Computed values

rhombohedral trinickel diselenide (R32, no. 155), relaxed using the r2SCAN functional
functional: LAK + Boltzmann transport with a constant mean free path
remark: not checked against measurements
relative resistivity change in a transverse magnetic field (orbital effect, averaged over three axes, B times mean free path of 100 T nm): 0.40 %
relative resistivity change in a transverse magnetic field (orbital effect, averaged over three axes, B times mean free path of 1000 T nm): 18 %
longitudinal orbital MR ratio [ρ(B) − ρ(0)]/ρ(0) at Bℓ = 100 T nm, three-axis mean: 0.12 %
longitudinal orbital MR ratio [ρ(B) − ρ(0)]/ρ(0) at Bℓ = 1000 T nm, three-axis mean: 5.5 %